the transition state for conversion of SiHCl2OH and H2O into SiCl2(OH)2 and H2 by homogeneous vapor-phase protonolysis (S = 0 pathway) was studied in ωB97X-D3(BJ), where its forming H–H bond length equals 1.13 Å and its Mayer bond order of the nascent H–H bond equals 0.36.